When ScTaRu [Pmmm, orthorhombic] (on the lattice of HfScRu) is calculated with DFT (r2SCAN), the computed bandgap is 0.00 eV. We ran TASK on Cs₂PuO₂Cl₄ (cesium plutonyl chloride) [C2/m, monoclinic] and found that its maximum local spin moment is 2.661 μB. When Hf3Co6B3Si2Ge [Fmm2] is calculated with MVS, the density of states within about 0.4 eV of the Fermi energy is 0.529 states/eV per atom. When Co₃CuAl₄ [Pmmm, orthorhombic] is calculated with DFT (r2SCAN), the computed bandgap is 0.00 eV.